Computed values

Crystal & Symmetry & Functional & Result \\
\hline
FePdPtZn & I-4m2 & r²SCAN & quadrupole coupling size (Zn) 3.77 MHz; highest NQR line (Zn) 1.13 MHz \\
C$_{18}$H$_{26}$CuN$_4$O$_8$S$_2$ & P-1 & r²SCAN+rVV10 & quadrupole coupling size (S) 2.23 MHz; highest NQR line (S) 1.20 MHz \\
Ba$_4$Se$_2$IBr & P2/m & r²SCAN+rVV10 & quadrupole coupling size (Br) 4.89 MHz; highest NQR line (Br) 2.48 MHz \\
C13H13Cl4N2OSb & P-1 & r²SCAN+rVV10 & quadrupole coupling size (O) 10.6 MHz; highest NQR line (O) 2.89 MHz \\
KGdS$_2$ & R-3m & r²SCAN+rVV10 & quadrupole coupling size (Gd) 141 MHz; highest NQR line (Gd) 70.3 MHz; field gradient Vzz (S) 0.035 ×10²¹ V/m²; field gradient's asymmetry (S) 0.29; quadrupole coupling size (S) 0.059 MHz; highest NQR line (S) 0.030 MHz \\
SrCaCe$_2$As$_4$ & P2/m & r²SCAN+rVV10 & quadrupole coupling size (Ca) 0.508 MHz; highest NQR line (Ca) 0.109 MHz \\
Hf2ZrZn & P2/m & r²SCAN & quadrupole coupling size (Zn) 2.47 MHz; highest NQR line (Zn) 0.665 MHz \\
BaLaPdS$_3$ & Cmcm & r²SCAN+rVV10 & quadrupole coupling size (La) 13.0 MHz; highest NQR line (La) 2.67 MHz \\
CsKC$_4$N$_6$ & C2/c & r²SCAN & quadrupole coupling size (K) 1.31 MHz; highest NQR line (K) 0.752 MHz \\
BaSr2SiO & P4/mmm & r²SCAN+rVV10 & quadrupole coupling size (O) 1.37 MHz; highest NQR line (O) 0.410 MHz \\
C$_{14}$H$_{12}$BrNO$_2$ & Pc & r²SCAN+rVV10 & quadrupole coupling size (Br) 548 MHz; highest NQR line (Br) 274 MHz \\
ZnMnGe2O6 & C2/c & r²SCAN+U & quadrupole coupling size (Mn) 24.9 MHz; highest NQR line (Mn) 7.15 MHz; field gradient Vzz (Ge) -5.74 ×10²¹ V/m²; field gradient's asymmetry (Ge) 0.15; quadrupole coupling size (Ge) 27.2 MHz; highest NQR line (Ge) 4.53 MHz \\
Zr$_2$NiGeSi & C2/m & r²SCAN & quadrupole coupling size (Ge) 49.2 MHz; highest NQR line (Ge) 8.16 MHz; field gradient Vzz (Si) 2.26 ×10²¹ V/m²; field gradient's asymmetry (Si) 0.06 \\
La$_{10}$Ga$_3$As$_3$ & P-62m & r²SCAN & quadrupole coupling size (As) 49.8 MHz; highest NQR line (As) 26.4 MHz \\
C$_{21}$H$_{13}$BF$_2$N$_2$S & P-1 & r²SCAN+rVV10 & quadrupole coupling size (S) 31.4 MHz; highest NQR line (S) 18.1 MHz \\
CsGdZnS$_3$ & Cmcm & r²SCAN+rVV10 & quadrupole coupling size (Gd) 213 MHz; highest NQR line (Gd) 110 MHz; field gradient Vzz (Zn) -4.83 ×10²¹ V/m²; field gradient's asymmetry (Zn) 0.03; quadrupole coupling size (Zn) 14.3 MHz; highest NQR line (Zn) 4.27 MHz \\
HfRuPtGa & I-4m2 & r²SCAN & quadrupole coupling size (Ru) 45.1 MHz; highest NQR line (Ru) 13.5 MHz; field gradient Vzz (Ga) 1.01 ×10²¹ V/m²; field gradient's asymmetry (Ga) 0.00; quadrupole coupling size (Ga) 4.16 MHz; highest NQR line (Ga) 2.08 MHz \\
Cd(SH)I & Pmn2$_1$ & r²SCAN+rVV10 & quadrupole coupling size (I) 374 MHz; highest NQR line (I) 102 MHz \\
Ca$_2$Pt$_4$AlSn$_3$ & P-4m2 & r²SCAN & quadrupole coupling size (Al) 2.84 MHz; highest NQR line (Al) 0.852 MHz \\
Ni$_3$PtGa$_3$Al & R3 & r²SCAN & quadrupole coupling size (Ga) 25.7 MHz; highest NQR line (Ga) 12.9 MHz; field gradient Vzz (Al) -2.73 ×10²¹ V/m²; field gradient's asymmetry (Al) 0.00; quadrupole coupling size (Al) 9.69 MHz; highest NQR line (Al) 2.91 MHz \\
lanthanum scandate (LaScO$_3$) & I4/mcm & r²SCAN & quadrupole coupling size (Sc) 13.0 MHz; highest NQR line (Sc) 2.79 MHz \\
VCrMn & I4mm & r²SCAN & quadrupole coupling size (Cr) 1.76 MHz; highest NQR line (Cr) 0.881 MHz; field gradient Vzz (Mn) -2.77 ×10²¹ V/m²; field gradient's asymmetry (Mn) 0.00; quadrupole coupling size (Mn) 22.1 MHz; highest NQR line (Mn) 6.62 MHz \\
TiIn & P4/mmm & r²SCAN & quadrupole coupling size (In) 244 MHz; highest NQR line (In) 40.4 MHz \\
V$_4$Mo$_3$Ru & P4/mmm & r²SCAN & quadrupole coupling size (Ru) 3.99 MHz; highest NQR line (Ru) 1.20 MHz \\
CaCoNiAs$_2$ & I-4m2 & r²SCAN & quadrupole coupling size (Co) 39.8 MHz; highest NQR line (Co) 8.53 MHz; field gradient Vzz (Ni) -2.68 ×10²¹ V/m²; field gradient's asymmetry (Ni) 0.00; quadrupole coupling size (Ni) 10.5 MHz; highest NQR line (Ni) 5.25 MHz \\
CaV$_4$O$_9$ & P4/n & r²SCAN+U & quadrupole coupling size (V) 8.70 MHz; highest NQR line (V) 1.80 MHz \\
MnAlTe$_4$ & P2/m & r²SCAN+rVV10 & quadrupole coupling size (Al) 1.30 MHz; highest NQR line (Al) 0.379 MHz \\
La$_6$CoBi$_2$ & Amm2 & r²SCAN+rVV10 & quadrupole coupling size (Bi) 56.3 MHz; highest NQR line (Bi) 8.81 MHz \\
Ni2Pd4Zn & C2/m & r²SCAN & quadrupole coupling size (Zn) 4.34 MHz; highest NQR line (Zn) 1.23 MHz \\
CuMnIO6 & P42nm & r²SCAN & quadrupole coupling size (Mn) 29.5 MHz; highest NQR line (Mn) 8.16 MHz; field gradient Vzz (I) 6.96 ×10²¹ V/m²; field gradient's asymmetry (I) 0.15; quadrupole coupling size (I) 116 MHz; highest NQR line (I) 34.6 MHz \\
SrZn$_2$Ge$_2$ & C2/m & r²SCAN & quadrupole coupling size (Zn) 4.40 MHz; highest NQR line (Zn) 1.18 MHz; field gradient Vzz (Ge) 8.39 ×10²¹ V/m²; field gradient's asymmetry (Ge) 0.23; quadrupole coupling size (Ge) 39.8 MHz; highest NQR line (Ge) 6.60 MHz \\
LiMnInCl$_4$ & P2$_1$/m & r²SCAN+U+rVV10 & quadrupole coupling size (Mn) 23.3 MHz; highest NQR line (Mn) 6.27 MHz; field gradient Vzz (In) -4.38 ×10²¹ V/m²; field gradient's asymmetry (In) 0.13; quadrupole coupling size (In) 81.7 MHz; highest NQR line (In) 13.6 MHz \\